First-principles data

## TaAl₃ (tantalum trialuminide) (space group I4/mmm), D022 structure, in hydrostatic tension
RPBE results
σ_hyd (tensile, mean linear strain 12%): 20.9 GPa
σ_hyd (tensile, mean linear strain 14%): 21.3 GPa
σ_hyd (tensile, mean linear strain 16%): 21.4 GPa
σ_hyd (tensile, mean linear strain 18%): 21.0 GPa
σ_hyd (tensile, mean linear strain 20%): 20.4 GPa